First-principles data

Al in place of Hf paired with a vacancy of O at the 180° domain wall on (010) in polar orthorhombic (Pca21) HfO2, with the tetragonal pattern kept and the polar layers in register, charge +1, defect at (0, 0, 0) and (-0.25, -0.25, -0.25) of the non-polar parent's cell, 3-fold O site, one defect per 53 Å² of wall / HSE06 on r2SCAN+rVV10 geometries (remark: not checked against measurements; the defect partly reverses its neighbours; uncorrected for its images' field, which can attract the wall) / abs(ΔE) between the two domains: 0.606 eV